First-principles data

BaSO4 (space group I41/amd) was studied in LDA, where its C11 equals 123.7 GPa, its C12 equals 15.81 GPa, its C13 equals 48.45 GPa, its C33 equals 190.6 GPa and its C44 equals 20.88 GPa.
Within PET-OMat-S (machine-learned potential), Pd2Co3In3 (space group P-62m, no. 189) is found to have a C11 of 95.05 GPa, a C12 of 146.7 GPa, a C13 of 87.11 GPa, a C33 of 112.5 GPa and a C44 of 35.65 GPa.
MgPd3Au2 (space group P-3m1, no. 164) was studied in EAM (force field), where its C11 equals 225.1 GPa, its C12 equals 131.2 GPa, its C13 equals 100.3 GPa, its C33 equals 212.7 GPa and its C44 equals 19.86 GPa.
PtPb3SeTe3 (space group R3m) was studied in GFN1-xTB (tight binding) (remark: doubtful: it relaxed to a cell whose proportions differ from the given one's by over 8%), where its C11 equals 108.5 GPa, its C12 equals 106.3 GPa, its C13 equals 88.69 GPa, its C33 equals 121.3 GPa and its C44 equals -13.87 GPa.
VMo2SiC4 (space group P3m1, no. 156) was studied in SevenNet-l3i5 (machine-learned potential) (remark: doubtful: it relaxed to a cell whose proportions differ from the given one's by over 8%), where its C11 equals 267.5 GPa, its C12 equals 162.0 GPa, its C13 equals 193.1 GPa, its C33 equals 304.2 GPa and its C44 equals -25.58 GPa.
Within PBEsol, ZrW5N6 (space group P-3m1) (remark: doubtful: the cell is unstable against strain in DFT) is found to have a C11 of 309.9 GPa, a C12 of 466.2 GPa, a C13 of 279.5 GPa, a C33 of 428.0 GPa and a C44 of 190.9 GPa.
Within BEEF-vdW, Ni2AuGa (space group Fm-3m) (remark: doubtful: the cell is unstable against strain in DFT) is found to have a C11 of 136.4 GPa, a C12 of 150.8 GPa and a C44 of 30.88 GPa.
Ag2TiF6 (space group P-31m) was studied in PET-MAD-S 1.6+D3(BJ) (machine-learned potential) (remark: doubtful: the cell is unstable against strain in DFT), where its C11 equals 71.39 GPa, its C12 equals 59.83 GPa, its C13 equals 67.72 GPa, its C33 equals 84.56 GPa and its C44 equals 5.96 GPa.
ZnAu2Sn (space group Fm-3m, no. 225) was studied in HSE06 (remark: doubtful: the cell is unstable against strain in DFT), where its C11 equals 77.99 GPa, its C12 equals 92.03 GPa and its C44 equals -35.02 GPa.
TaNbN (space group P-3m1, no. 164) was studied in PET-MAD-S 1.6 (machine-learned potential), where its C11 equals 361.6 GPa, its C12 equals 153.1 GPa, its C13 equals 173.4 GPa, its C33 equals 386.8 GPa and its C44 equals 19.03 GPa.
Ba3Ta2O8 (space group R-3m, no. 166) was studied in MACE-MPA-0 (machine-learned potential), where its C11 equals 84.94 GPa, its C12 equals 43.50 GPa, its C13 equals 56.53 GPa, its C33 equals 163.3 GPa, its C44 equals -4.28 GPa and its highest Γ-point phonon frequency of the simulation cell equals 828.2 cm-1.
BSiSbN4 (space group R3, no. 146) was studied in MACE-MPA-0 (machine-learned potential), where its C11 equals 243.9 GPa, its C12 equals 96.16 GPa, its C13 equals 67.74 GPa, its C33 equals 194.6 GPa and its C44 equals -1.97 GPa.
Within PET-OMat-S (machine-learned potential), ordered Hf0.5Ti0.5V2 (space group F-43m, no. 216) is found to have a C11 of 98.12 GPa, a C12 of 132.1 GPa and a C44 of 3.04 GPa.
TaAu2Cu (space group P4mm) was studied in EAM (force field), where its C11 equals 231.0 GPa, its C12 equals 82.42 GPa, its C13 equals 143.7 GPa, its C33 equals 182.0 GPa and its C44 equals 51.36 GPa.
Within SevenNet-l3i5+D3(BJ) (machine-learned potential), CaCd2ZnTe4 (space group R3m) is found to have a C11 of 49.24 GPa, a C12 of 30.31 GPa, a C13 of 27.29 GPa, a C33 of 64.29 GPa and a C44 of -1.19 GPa.
Within PET-OMat-S (machine-learned potential), K3VSe4 (space group I-43m) is found to have a C11 of 33.44 GPa, a C12 of 5.30 GPa and a C44 of -2.77 GPa.
Within MACE-MPA-0 (machine-learned potential), ZnRuAs (space group P-62m, no. 189) (remark: doubtful: the cell is unstable against strain in DFT) is found to have a C11 of 205.6 GPa, a C12 of 138.5 GPa, a C13 of 100.0 GPa, a C33 of 169.3 GPa and a C44 of -20.66 GPa.
Within PET-MAD-S 1.6 (machine-learned potential), ordered In0.5Ga0.5Sn (space group P4/mmm, no. 123) is found to have a C11 of 56.26 GPa, a C12 of 41.32 GPa, a C13 of 41.60 GPa, a C33 of 50.55 GPa and a C44 of 10.67 GPa.
Within PET-MAD-S 1.6 (machine-learned potential), ZrTiMo2Si2 (space group P4mm, no. 99) (remark: doubtful: the cell is unstable against strain in DFT) is found to have a C11 of 208.2 GPa, a C12 of 208.3 GPa, a C13 of 73.48 GPa, a C33 of 348.5 GPa and a C44 of 76.32 GPa.
Within MACE-MPA-0 (machine-learned potential), CsNCO (space group R3m, no. 160) is found to have a C11 of 14.02 GPa, a C12 of 18.05 GPa, a C13 of 20.54 GPa, a C33 of 39.86 GPa and a C44 of 3.98 GPa.
ZrMo3Ge2 (space group I4mm, no. 107) was studied in PBEsol (remark: doubtful: the cell is unstable against strain in DFT), where its C11 equals 111.7 GPa, its C12 equals 143.7 GPa, its C13 equals 168.5 GPa, its C33 equals 309.8 GPa and its C44 equals 40.06 GPa.
Within r2SCAN, KCu2SbSe4 (space group I-42m, no. 121) is found to have a C11 of 64.29 GPa, a C12 of 49.46 GPa, a C13 of 36.95 GPa, a C33 of 35.02 GPa and a C44 of -0.40 GPa.
Na2GaF5 (space group P4/mmm) was studied in PET-MAD-S 1.6 (machine-learned potential) (remark: doubtful: the cell is unstable against strain in DFT), where its C11 equals 55.90 GPa, its C12 equals 8.76 GPa, its C13 equals 10.18 GPa, its C33 equals 157.5 GPa and its C44 equals -21.12 GPa.
Within PBEsol, ScZr2Zn (space group I-4m2, no. 119) (remark: doubtful: the cell is unstable against strain in DFT) is found to have a C11 of 87.23 GPa, a C12 of 115.6 GPa, a C13 of 62.63 GPa, a C33 of 136.2 GPa and a C44 of 44.17 GPa.